DFT results

the gas-phase dissociative ionization e⁻ + CH2NMe2 → NMe2⁺ (rearranged) + CH2 + 2 e⁻, parent molecule: dimethylaminomethyl radical; ωB97M-V//ωB97X-D3(BJ) (remark: not checked against measurements); reaction threshold energy from thermochemistry at 0 K 9.89 eV
orthorhombic hafnium oxide (HfO2) (Pca2_1), tantalum substituting for hafnium next to zirconium substituting for hafnium, charge 0, spin 1/2, about C1 symmetry, nucleus: Zr with 7 O at 2.04 to 2.28 Å, part of the defect, 3.77 Å from the atom with the most spin; HSE06 hybrid DFT (remark: not checked against measurements; the electron may be partly the host's own); e²qQ/h (⁹¹Zr) 18.5 MHz; asymmetry of the EFG tensor 0.87
reaction CH4* → CH3* + H* on Si-terminated tetragonal MoSi2(112) precovered with 6.5 CH3 per nm², slab area 1.24 × 10⁻¹⁴ cm² per cell; harmonic transition-state theory on optB88-vdW//rev-vdW-DF2 (remark: the same calculation in rev-vdW-DF2 missed its lab check on clean surfaces' barriers; the layer has a lower arrangement that the search missed; the surface itself rearranges; may include a further rebuilding of the surface); log10(reaction probability per collision from the gas) at 300 °C, site blocking by the layer ignored -18.7
Os-doped 2H-MoTe2 (P63/mmc) with 4.17% of Mo sites substituted (5.4×10²⁰ cm⁻³), bulk layered, fixed cell of the undoped crystal (r2SCAN+rVV10), periodic neutral dopants, C2v site, SOC excluded; LAK on r2SCAN+rVV10 geometries (remark: not checked against measurements; one dopant per cell can't show mixed charge states); host-band free-carrier density normalised to the dopant density 0.00